Computed values

Pd₅YCaSi₂ (space group P4/mmm, tetragonal), neutral silicon monovacancy, relative to the pure elements, supercell of 36 atoms / r2SCAN+rVV10 / formation energy: 2.39 eV
Mg3Y2Cu (space group R-3m), neutral Y vacancy, 24-atom cell, from the pure elements / SOGGA11 / formation energy: 1.19 eV
Al₅Ta₄ (space group I4/mmm, tetragonal), neutral aluminum monovacancy (next to 8 Al and 4 Ta), supercell of 27 atoms, under tantalum-rich conditions / PBEsol / formation energy: 1.49 eV
Ir₂Ti₃Si₃ (space group Cmcm, orthorhombic), neutral titanium-on-silicon antisite (next to 2 Ir and 7 Ti), relative to the pure elements, supercell of 48 atoms / BEEF-vdW (remark: doubtful: it includes the strain energy of another functional's geometry) / formation energy: 2.01 eV
Pt₄La₂GeSi₃ (space group P4̄m2, tetragonal), neutral platinum-on-silicon antisite (5-fold site), relative to the pure elements, supercell of 30 atoms / PBEsol / formation energy: 1.45 eV
In₃CoY₈ (space group P6₃mc, hexagonal), neutral cobalt-on-indium antisite, relative to the pure elements, supercell of 24 atoms / BEEF-vdW (remark: doubtful: it includes the strain energy of another functional's geometry) / formation energy: 1.37 eV
Bi₃ScS₆ (space group P2₁/m, monoclinic), neutral bismuth monovacancy (site 1 of 3), relative to the pure elements, supercell of 40 atoms / rev-vdW-DF2 (remark: doubtful: it includes the strain energy of another functional's geometry) / formation energy: 2.49 eV
GaCrAg₂F₈ (space group Cmmm, orthorhombic), neutral fluorine monovacancy (next to 1 Ga), relative to the pure elements, supercell of 24 atoms / vdW-DF-cx (remark: doubtful: it includes the strain energy of another functional's geometry) / formation energy: 4.65 eV
ZnCdSSe (space group Pmm2, orthorhombic), neutral zinc monovacancy (site 3 of 3), relative to the pure elements, supercell of 24 atoms / PBEsol+D3(BJ) / formation energy: 3.39 eV
RuMoV₂ (space group P4/mmm, tetragonal), neutral vanadium-on-ruthenium antisite, relative to the pure elements, supercell of 32 atoms / PBEsol / formation energy: 0.26 eV
Au₃Na₂KAs₂ (space group R3̄m, rhombohedral), neutral arsenic monovacancy, relative to the pure elements, supercell of 32 atoms / r²SCAN / formation energy: 2.12 eV
BiTl₂AsTe₄ (space group P2/m, monoclinic), neutral thallium monovacancy (site 2 of 2), relative to the pure elements, supercell of 32 atoms / r2SCAN+rVV10 (remark: doubtful: the cell's symmetry or starting geometry may have kept it from a lower structure) / formation energy: 0.98 eV
Zr₂Hf₃C₂N₃ (space group I4mm, tetragonal), neutral carbon monovacancy (next to 5 Hf and 1 Zr), relative to the pure elements, supercell of 50 atoms / HSE06 (remark: doubtful: it includes the strain energy of another functional's geometry) / formation energy: 1.79 eV
V₂Mo₂S₇Te (space group P3m1, trigonal), neutral sulfur monovacancy (site 6 of 7), relative to the pure elements, supercell of 36 atoms / r²SCAN (remark: doubtful: it includes the strain energy of another functional's geometry) / formation energy: 1.31 eV
PdAu3 (space group Pmm2), neutral Au vacancy (site 3 of 3), 32-atom cell, Pd-rich / PET-MAD-S 1.6 (machine-learned potential) / formation energy: 0.87 eV
UAsSb (space group P4/nmm, tetragonal), neutral antimony-on-arsenic antisite, relative to the pure elements, supercell of 24 atoms / PET-OMat-S (machine-learned potential) / formation energy: 1.07 eV